Computed values

pristine Mo(110), reaction Mo(NtBu)2(NMe2)2 → Mo(NtBu)2(NMe2)* + NMe2* (Mo(NtBu)2(NMe2)2 = bis(tert-butylimido)bis(dimethylamido)molybdenum) at a full inhibitor layer of (dimethylamino)trimethylsilane (bound by SiMe3(NMe2) → SiC5H14N* + ½ H2; 2.0 per nm²), 1.54 nm² periodic slab model | rev-vdW-DF2//r²SCAN+rVV10 (remark: not checked against measurements; a product has no bond to the surface, and might desorb; the inhibitors move aside, over an unknown barrier) | energy of the adsorbed products relative to the separated reactants: 0.20 eV
amorphous WO3 with 4.1 OH per nm² (a model of tungsten's native oxide), reaction O-H* + Mo(NtBu)2(NMe2)2 → O-Mo(NtBu)2(NMe2)* + HNMe2 (Mo(NtBu)2(NMe2)2 = bis(tert-butylimido)bis(dimethylamido)molybdenum), 1.46 nm² cell | HSE06-D3(BJ)//r²SCAN+rVV10 (remark: not checked against measurements; one patch of a glass that a learned potential made; other bonds change too; the product isn't quite the equation's) | reaction energy from the separated reactants to the separated products: -1.88 eV